Calculated properties

According to r²SCAN, BaNiGa2 (Cmcm) (+2.25% shear strain between [001] and [010]) has an average nearest-neighbour interatomic distance of 2.639 Å, a d_min(Ni–first shell) of 2.449 Å and a longest Ni bond length in the first coordination shell of 2.492 Å. At the PET-OMAD-S (machine-learned potential) level, ordered Zn0.5Mg0.5Se (P1) shows a polycrystalline shear wave velocity of 2.071 km/s and a Debye temperature from elastic wave velocities of 239.4 K.